Crystal & Symmetry & System & Theory & Remark & Result \\
\hline
aluminium arsenate & I4̄ & - & HSE06 & - & computed minimum direct band gap 6.514 eV \\
GaAl₂BSb₄ & Pm & - & DD-RSH-CAM & - & computed band gap Eg 0.69 eV \\
Al₂B₆N₅P₃ & P3m1 & - & PET-OMAD-S (machine-learned potential) & - & volume 9.2 Å³ per atom \\
Ca₂CO₄ & Pnma & - & PBEsol & - & lowest zone-center optical phonon frequency (negative if imaginary) 65.89 cm⁻¹; average high-frequency dielectric constant 3.184; long-wavelength refractive index n∞ averaged over polarisation directions 1.784 \\
BaSrLaRuO₆ & R3 & +3% uniaxial strain along [11-20], other dimensions held & PBEsol & not the ground state & maximum spin magnetic moment on a single atom 1.675 μB; total energy per atom referenced to zero strain 8.242 meV per atom; uniaxial stress (tension positive) 5.755 GPa \\
Ta₂NbSb & P4₂/mmc & - & PBEsol & - & intrinsic resistivity at 300 K 51.9 micro-ohm cm \\
Au₂ZnSiTe₄ & I4̄ & - & HSE06 & - & computed minimum direct band gap 0.648 eV; directionally averaged hole effective mass (harmonic mean) 0.140 m0 \\
Sr₂PtCoSi₂ & P4̄m2 & - & AM05 & - & density of states within about 0.2 eV of the Fermi energy 0.555 states/eV per atom \\